We ran LDA on the (100) surface of Ga5PSb4 [Imm2] (8.5 Å film) and found that its ionization potential (IP) is 4.9 eV.
When a (001) slab of TaPd2 (about 12 Å thick, with Ni for the outermost Pd) is calculated with TM, the work function Φ is 5.2 eV.
We ran r2SCAN on the (100) surface of Sc3GeN [P4/mbm] (12.2 Å film) and found that its work function Φ is 2.6 eV.
When substitutional zinc on the platinum site in L12 Pt3Sn (1 in 24) is calculated with HSE06, the average DOS within approximately ±0.4 eV of the Fermi level is 0.204 states/eV per atom.